Q: What does r²SCAN give for Hf₂CN (Pm, no. 6) (+1.2% shear strain between [001] and [100])?
A: The density of states within about 0.4 eV of the Fermi level is 0.208 states/eV per atom, the energy relative to the unstrained cell is 1.078 meV/atom and the shear stress is 2.433 GPa.